Calculated properties

## Sc2ZnGa [Fm-3m]
DFT-PBEsol results
mean density of states in a window of roughly ±0.2 eV centred on E_F: 0.674 states/eV per atom
mean Fermi velocity ⟨v_F⟩: 3.037 10⁵ m/s
directionally averaged bare plasma frequency: 3.290 eV
direction-averaged ρλ: 16.65 10⁻¹⁶ Ω m²

## Nb₂Hf₂CN₂ [Imm2]
HISS results
mean density of states in a window of roughly ±0.2 eV centred on E_F: 0.220 states/eV per atom

## In₃PdIr₂Mg₃ [P6̄2m]
DFT-PBEsol results
mean density of states in a window of roughly ±0.2 eV centred on E_F: 0.416 states/eV per atom
G_VRH: 44.36 GPa
Hill Young's modulus E_H: 117.9 GPa
elastic constant C11: 191.0 GPa
elastic constant C12: 97.20 GPa
elastic constant C13: 79.88 GPa

## Mg₂Ti₃ [R3̄m]
TM results
mean density of states in a window of roughly ±0.2 eV centred on E_F: 1.156 states/eV per atom
electron spin polarization in an energy window around E_F: -4.31 %
highest spin magnetic moment among all atomic sites: 0.667 Bohr magnetons

## AlW₂ [I4/mcm]
optB88-vdW results
mean density of states in a window of roughly ±0.2 eV centred on E_F: 0.629 states/eV per atom
G_VRH: 100.2 GPa
Hill Young's modulus E_H: 261.9 GPa
elastic constant C11: 334.0 GPa
elastic constant C12: 205.6 GPa
elastic constant C13: 145.9 GPa

## Ca4GaSb [P4/mmm]
PBEsol+SOC results
mean density of states in a window of roughly ±0.2 eV centred on E_F: 0.424 states/eV per atom

## PdMoNb [P4/nmm], ε_biax = +2% in the (001) plane, all other strains zero
DFT-PBEsol results
mean density of states in a window of roughly ±0.2 eV centred on E_F: 0.712 states/eV per atom
E(ε) − E(0): 19.66 meV/atom
average of the two in-plane principal stresses (tension taken as positive): 9.501 GPa

## TlNb₈ [Fmmm]
DFT-PBEsol results
mean density of states in a window of roughly ±0.2 eV centred on E_F: 0.945 states/eV per atom
G_VRH: 55.04 GPa
Hill Young's modulus E_H: 149.5 GPa
Poisson's ratio from the Hill-averaged bulk and shear moduli: 0.358
longitudinal wave velocity of the polycrystalline aggregate: 5.062 km/s
polycrystalline transverse sound velocity: 2.380 km/s

## TiW4 [I4/m]
SG4 results
mean density of states in a window of roughly ±0.2 eV centred on E_F: 0.557 states/eV per atom

## ZnPdPtZr [Imm2], constrained to the ZrPtNiZn lattice
DFT-HSE06 results
mean density of states in a window of roughly ±0.2 eV centred on E_F: 0.457 states/eV per atom
mean Fermi velocity ⟨v_F⟩: 6.155 10⁵ m/s

## Ta₃TiSi₂ [Fmm2]
DFT-HSE06 results
mean density of states in a window of roughly ±0.2 eV centred on E_F: 0.447 states/eV per atom
G_VRH: 138.1 GPa
Hill Young's modulus E_H: 340.8 GPa
Poisson's ratio from the Hill-averaged bulk and shear moduli: 0.234
longitudinal wave velocity of the polycrystalline aggregate: 5.926 km/s
polycrystalline transverse sound velocity: 3.491 km/s

## ScAg₄ [I4/m]
DFT-HSE06 results
mean density of states in a window of roughly ±0.2 eV centred on E_F: 0.290 states/eV per atom

## BiNiY [P6₃/mmc]
DFT-r2SCAN results
remark: doubtful: the k-mesh, or the interpolation on it, may be too coarse
mean density of states in a window of roughly ±0.2 eV centred on E_F: 0.360 states/eV per atom

## Ga₂La₃ [I4/mmm], constrained to the La₃Cd₂ lattice
DFT-HSE06 results
mean density of states in a window of roughly ±0.2 eV centred on E_F: 0.810 states/eV per atom

## V₂ZrCN₂ [Imm2], constrained to the ZrNb₂CN₂ lattice
DFT-HSE06 results
mean density of states in a window of roughly ±0.2 eV centred on E_F: 0.504 states/eV per atom

## Fe8Ga [I4/mmm]
DFT (LDA) results
mean density of states in a window of roughly ±0.2 eV centred on E_F: 1.174 states/eV per atom
electron spin polarization in an energy window around E_F: -8.64 %
highest spin magnetic moment among all atomic sites: 2.207 Bohr magnetons

## GaIn₂Te₃ [P3̄m1], ε_biax = -2% in the (0001) plane
optB86b-vdW results
mean density of states in a window of roughly ±0.2 eV centred on E_F: 0.392 states/eV per atom

## Pd₃Cr [Pm3̄m], constrained to the CrRh₃ lattice
rVV10 results
mean density of states in a window of roughly ±0.2 eV centred on E_F: 1.199 states/eV per atom
mean Fermi velocity ⟨v_F⟩: 2.572 10⁵ m/s
electron spin polarization in an energy window around E_F: 59.12 %
highest spin magnetic moment among all atomic sites: 2.622 Bohr magnetons

## ordered Sn₀.₅Ge₀.₅ [C2/m]
DFT-PBEsol results
mean density of states in a window of roughly ±0.2 eV centred on E_F: 0.437 states/eV per atom
mean Fermi velocity ⟨v_F⟩: 9.880 10⁵ m/s
directionally averaged bare plasma frequency: 8.586 eV
direction-averaged ρλ: 8.382 10⁻¹⁶ Ω m²

## W2Nb5 [R-3m], on the lattice of Ta2Nb5
DFT-HSE06 results
mean density of states in a window of roughly ±0.2 eV centred on E_F: 0.951 states/eV per atom

## Ta4AlGe [I422]
DFT-HSE06 results
mean density of states in a window of roughly ±0.2 eV centred on E_F: 0.445 states/eV per atom
G_VRH: 119.9 GPa
Hill Young's modulus E_H: 301.8 GPa
elastic constant C11: 306.4 GPa
elastic constant C12: 183.9 GPa
elastic constant C13: 136.5 GPa

## Ti₆N [P3̄1m]
DFT-PBEsol results
mean density of states in a window of roughly ±0.2 eV centred on E_F: 0.883 states/eV per atom
G_VRH: 68.86 GPa
Hill Young's modulus E_H: 177.6 GPa
elastic constant C11: 239.7 GPa
elastic constant C12: 91.44 GPa
elastic constant C13: 88.18 GPa

## InCuLaSr [F4̄3m]
HSE12s results
mean density of states in a window of roughly ±0.2 eV centred on E_F: 0.667 states/eV per atom
mean Fermi velocity ⟨v_F⟩: 4.251 10⁵ m/s

## MoZrGe₄ [Cmmm], constrained to the WMoGe₄ lattice
HISS results
mean density of states in a window of roughly ±0.2 eV centred on E_F: 0.264 states/eV per atom